DFT results

Compound  Space group  System  Theory  Remark  Result
orthorhombic BaMg<sub>2</sub>SeS<sub>2</sub>  Immm  +3% strain along [001], no Poisson relaxation  GLLB-SC  -  calculated band gap 3.97 eV
Al2PSb  P-4m2  -1% biaxial strain in the (110) plane  GGA-PBEsol  -  energy relative to the unstrained cell 1.610 meV/atom; mean in-plane stress, positive in tension -1.038 GPa
rhombohedral Cu<sub>3</sub>TaSSe<sub>3</sub>  R3m  -  PET-MAD-S 1.6+D3(BJ) (machine-learned potential)  -  energy of formation -0.60 eV/atom
monoclinic Al<sub>2</sub>Ga<sub>2</sub>TeSe<sub>2</sub>S  Pm  -  PET-MAD-S 1.6+D3(BJ) (machine-learned potential)  -  volume 25.5 Å³/atom
tetragonal WNi<sub>3</sub>  I4/mmm  -  MACE-MPA-0 (machine-learned potential)  -  energy of formation -0.08 eV/atom
Al2O3  R3m  +1.2% biaxial strain in the (10-10) plane  rigid-ion Morse (force field)  -  energy relative to the unstrained cell 2.272 meV/atom; mean in-plane stress, positive in tension 3.419 GPa
trigonal Rh<sub>2</sub>Ga<sub>2</sub>Ge  P-3m1  -  SevenNet-0 (machine-learned potential)  without LO-TO splitting  top optical phonon 204 cm-1
tetragonal zinc aluminum telluride  P-42m  -  PET-MAD-S 1.6 (machine-learned potential)  -  mean lattice thermal conductivity at 300 K 8.168 W/(m K); lattice thermal conductivity across the c axis at 300 K 8.847 W/(m K); lattice thermal conductivity along the c axis at 300 K 6.810 W/(m K); mean lattice thermal conductivity at 300 K with a single isotope of each element 8.513 W/(m K)
orthorhombic MgCd<sub>2</sub>HgS<sub>4</sub>  Amm2  -  r²SCAN  -  mean electron mass 0.15 m_e
Mg2OS  Pmmn  -  GW (G₀W₀@r2SCAN)  -  calculated band gap 5.33 eV
KCuI2  I-42d  -  GGA-PBEsol  doubtful: it relaxed to a cell whose proportions differ from the given one's by over 8%  calculated smallest direct gap 1.438 eV
tetragonal MgCdZn<sub>2</sub>O<sub>4</sub>  P-42m  -  evGW0@r2SCAN  -  calculated band gap 2.54 eV